DFT results

Crystal; Symmetry; System; lab value; Theory; E_f [eV per atom]
NaNbWO6; Cm; spin polarisation off; -; DFT-r2SCAN; -2.53
LaNi2Sn2; P4/nmm; -; -; DFT-r2SCAN; -0.57
Ca(N3)2 (calcium azide); Fddd; -; formation enthalpy = 3.5 kcal/mol (298 K); r2SCAN+rVV10; -0.26
Na4CaP6O18; C2/c; -; -; DFT-r2SCAN; -2.51
V2RhAl2; I4/mmm; -; -; DFT-r2SCAN; -0.59
Ca5As3H; P63/mcm; -; -; DFT-HSE06; -1.20
cubic cesium calcium bromide; -; -; -; r2SCAN+D3; -2.27
Li2MgAl; F-43m; -; -; DFT-r2SCAN; -0.12
La2MgGe2; P4/mbm; -; -; r2SCAN+rVV10; -0.86
NaAlSe2; I4/mcm; -; -; DFT-HSE06; -1.16
CaGeP2S6; Pc; -; -; r2SCAN+rVV10; -0.77
Li7Lu3Ir2; P4/mmm; -; -; DFT-r2SCAN; -0.34
CaO2 (calcium peroxide); C2/c; -; CaO2 (I4/mmm): formation enthalpy = -652.7 kJ/mol (298 K); DFT-r2SCAN; -2.16
weberite-type Sm3TaO7; C222_1; -; -; DFT-r2SCAN; -3.65
Tl3SeCl; R3c; -; -; r2SCAN+rVV10; -0.58
PbSnO3 (lead metastannate); R3c; -; -; DFT-PBE; -1.36
NaHf2N3; Cmcm; -; -; DFT-HSE06; -1.41
Zn2Al3Sb3Se2; Imm2; -; -; DFT-HSE06; -0.50
Na2TiO3; R-3; -; Na2TiO3 (phase not stated): formation enthalpy = -380 kcal/mol (298 K); DFT-r2SCAN; -2.60
Ag2PtCl6; P-31m; -; Ag2PtCl6 (Fm-3m): formation enthalpy = -527 kJ/mol (single crystal, 298 K); r2SCAN+D4; -0.67
K2SnGeH6; R3m; -; -; r2SCAN+rVV10; -0.09
TbAlGeTe; P3m1; -; -; DFT-r2SCAN; -0.88
K3BP2; C2/c; -; -; r2SCAN+rVV10; -0.48
(NO2)PF6; Cmmm; -; -; optB86b-vdW; -1.89
Nd2Ti4O11; C2/c; -; -; DFT-r2SCAN; -3.51
PbSeO4 (lead selenate); I4_1/a; -; PbSeO4 (P21/c): formation enthalpy = -609.2 kJ/mol (298 K); DFT-r2SCAN; -1.03
LiCaGaN2; P21/c; -; -; DFT-r2SCAN; -0.87
TiRh6Ir3; C2/m; -; -; DFT-r2SCAN; -0.28
LaNi2ZnAl4; Immm; -; -; DFT-PBEsol; -0.55
SrMgPd; P4/nmm; -; -; DFT-PBEsol; -0.51
Pr3Ga5O12; Pm; -; -; DFT-r2SCAN; -2.63
LiBeP; F-43m; -; -; DFT-HSE06; -0.58